Computed values

1. wurtzite GaN (P63mc), Ge–vacancy defect pair (Ge_Ga–V_N), μ_tot(q = +1) = 1 μB, μ_tot(q = 0) = 0 μB: HSE ΔQ (+1/0) 2.09 amu^½ Å, max. atomic displacement, +1/0 0.12 Å
2. monoclinic HfO2 (P21/c), Si–Li defect pair (Si_Hf–Li_i), charge 0, spin 1/2, about C1 symmetry, nucleus: Li with 5 O at 1.90 to 2.21 Å, 1 Si at 2.36 Å and 4 Hf at 2.63 to 2.80 Å, part of the defect, 2.36 Å from the atom with the most spin: HSE (remark: this charge is never the stable one) smallest-magnitude principal value of the ⁷Li hyperfine tensor 23.1 MHz, intermediate-magnitude principal value of the ⁷Li hyperfine tensor 23.3 MHz, largest-magnitude principal value of the ⁷Li hyperfine tensor 39.7 MHz
3. gaseous SiMeBr3, name: tribromo(methyl)silane: G0W0@ωB97X-D3(BJ)//ωB97X-D3(BJ) binding energy of occupied level 7 counted down from the HOMO, degenerate levels counted once 17.1 eV
4. Os (P63/mmc), Be on Os's site: PBEsol on r2SCAN geometries (remark: not checked against measurements) solution energy of Be relative to bulk Be 1.04 eV
5. polar orthorhombic (Pca21) Hf0.5Zr0.5O2 with Sr on 3.12% of the cation sites and compensating vacancies on 1.56% of the O sites, clamped to the polar phase's (111) plane at -2% biaxial strain, in its own lowest orientation, one quasi-random Zr16Hf15SrO63 cell: r2SCAN+rVV10 crystal volume per cation-sublattice site 32.99 Å3, σ_∥ (mean in-plane stress, tensile positive) -8.1 GPa
6. uncovered (100) face of copper, surface Cu atom (bonded to 2 H and 8 Cu; 0.1 Å above the adsorbate-free surface's top heavy atom) beside the adsorbed product of the step H2 → H* + H* (H2 dissociates at a bond to H), surface concentration Γ = 0.99 nm⁻²: r2SCAN+rVV10 (remark: the product may have lower forms) d_Cu-H 1.83 Å, minimum Cu–Cu bond length 2.50 Å, Cu-Cu bond length (max) 2.56 Å
7. CoH(PF3)4 adsorbed on Co/Si-terminated CoSi2(110): rev-vdW-DF2 (remark: this method missed its lab check on binding energies) Gibbs free energy change on adsorption (harmonic) at 200 °C and 10 Pa 0.83 eV, Gibbs free energy change on adsorption (harmonic) at 300 °C and 10 Pa 1.11 eV, Gibbs free energy change on adsorption (harmonic) at 400 °C and 10 Pa 1.38 eV
8. ZB InP, P–P defect pair (P_In–P_In), charge -1, spin 1/2, about C1 symmetry, nucleus: In with 4 P at 2.54 to 2.66 Å, 4.39 Å from the atom with the most spin: DD-PBE0 on HSE06 geometries (remark: this charge is never the stable one) site spin magnetisation (Voronoi-cell integration) 0.037 electrons
9. aqueous Si(GeH3)2(OH)-GeH3 + HF + H3O⁺ reaction (Si–Ge cleavage, SiGe cluster model), microsolvated by 3 additional H2O, c(preassociated etchant) = 1 mol/L, associative path: ωB97M-V/C-PCM//B3LYP-D4 (remark: this method missed its lab check; in ωB97M-V/SMD it lies below a neighboring minimum, so is no barrier from that side) G(TS3, 2 H transfers) − ΣG(isolated reactants) at 25 °C 96.9 kJ mol⁻¹
10. amorphous In-Ga-Zn-O (In:Ga:Zn = 2:1:3), O atom (bonded to 4 In; 3.20 Å from the defect) at an O vacancy (charge +2; the missing O was bonded to 3 In and 1 Zn; nearest metals Zn at 2.1 Å, In at 2.2 Å, In at 2.4 Å, In at 2.6 Å and In at 3.5 Å): HSE06 on r2SCAN geometries (remark: such values missed their lab check; a learned potential made the glass; includes a lasting rearrangement of the glass) ¹⁷O QCC (C_Q) -2.55 MHz
11. gaseous HfCl3(OPh), name: trichloro(phenoxo)hafnium: G0W0@ωB97X-D3(BJ)//ωB97X-D3(BJ) (remark: not checked against measurements) binding energy of occupied level 25 counted down from the HOMO, degenerate levels counted once 31.5 eV
12. HfO2:Gd (Pca2₁, 12.5% cation-site substitution, 3.12% of O sites vacant for charge balance), (111) film, 0% biaxial strain, one Hf28Gd4O62 SQS: GGA-PBEsol (remark: not checked against measurements) a-axis length 5.244 Å, cell parameter b 5.072 Å, c-axis lattice parameter 5.121 Å
13. Ga-Zn-O in the amorphous phase (Ga:Zn at. ratio 1:5), O atom (bonded to 4 Zn; 3.72 Å from the defect) at an O vacancy (charge +2; the missing O was bonded to 1 Ga and 3 Zn; nearest metals Zn at 2.2 Å, Zn at 2.4 Å, Zn at 2.8 Å, Ga at 2.9 Å and Ga at 3.1 Å): HSE06 on r2SCAN geometries (remark: such values missed their lab check; a learned potential made the glass; includes a lasting rearrangement of the glass) ¹⁷O QCC (C_Q) 1.47 MHz
14. Os-Al compound OsAl (Pm-3m), freestanding (110) thin film (t = 1.48 nm), 7-atomic-layer-thick film: PBEsol on rescaled r2SCAN geometries (remark: this method missed its lab check on elements' work functions) Φ 4.97 eV
15. α-cristobalite SiO2(101) with 4.9 single silanols per nm², reaction Mg-O-H* + Zr(NMe2)4 → Mg-O-Zr(NMe2)3* + HNMe2 (next cycle's ligand exchange; following O-H* + MgCp2 → O-Mg(C5H5)* + CpH and then O-Mg(C5H5)* + H2O → O-Mg(OH)* + CpH; the grafted Mg is bonded to two O and one OH of the surface), 1.63 nm² cell: RPBE//r2SCAN+rVV10 (remark: not checked against measurements; includes a rearrangement of the surface; the starting surface has a lower form) adsorption energy E_ads of the reactant (negative = exothermic) -0.76 eV
16. Ge monomer on Zn(0001): transition-state theory on RPBE with r2SCAN+rVV10's prefactor (remark: the same calculation in r2SCAN+rVV10 missed its lab check on barriers) adatom hop rate per path along the easy diffusion direction at 25 °C 1.1e+11 s⁻¹